Calculated properties

Ag/Ta(110) (single adatom) by r2SCAN+rVV10 → adatom–Ta bond length (shortest) at the lowest-barrier diffusion transition state 2.71 angstrom, height above the topmost atom of the clean surface at the saddle point of the lowest-barrier hop 2.24 angstrom, net atomic charge from Bader analysis at the saddle of the easiest hop -0.37 e, size of the adatom's Hirshfeld spin moment at the activated state of the easiest hop 0.00 μ_B
individual Ge adatom on the bare Ta-terminated (0001) face of θ-phase TaN by rev-vdW-DF2 → distance to the closest Ta atom at the energetically most favorable site 2.66 angstrom, vertical adatom height in the most favourable adsorption site, referenced to the clean surface's outermost atom 2.05 angstrom, Bader charge in the ground-state adsorption site -0.53 e, adatom local spin magnetic moment, magnitude, by Hirshfeld analysis at the energetically most favorable site 0.00 μ_B